DFT results

Formula & Symmetry & Functional & Result \\
\hline
ZnMnO2 & I-42d & r2SCAN+U & net spin moment 0.00 μB/atom \\
TiZrO4 & Pca21 & r²SCAN & atomic volume 10.9 Å^3/atom \\
BiAl5P4 & R-3m & r2SCAN+rVV10 & net spin moment 0.00 μB/atom \\
Rh4GaFeCu4O11 & P3m1 & r2SCAN+U & compression modulus 187 GPa \\